We ran ωB97X-D3(BJ) on the reactant complex of the gas-phase ligand exchange MoH2(EtCp)2 + AlCl3 → MoH(EtCp)2Cl + AlHCl2 (in the singlet electronic state) and found that its Al–H distance (bond formed in the reaction) is 1.96 Å and its Mayer bond index of the Al-H bond that the reaction creates is 0.20.